Simulation summary

With ensemble Monte Carlo (on r2SCAN's valleys corrected by HSE06), we obtain for scheelite-type silver pertechnetate (remark: with couplings borrowed from higher states) a drift velocity of electrons at 300 kV/cm of 0.37 10⁷ cm/s.
Calculations on LuCuO<sub>2</sub> [R-3m, #166] with ensemble Monte Carlo (on r2SCAN's valleys corrected by HSE06) (remark: with imaginary phonons left out) yield a drift velocity of electrons at 300 kV/cm of 0.87 10⁷ cm/s.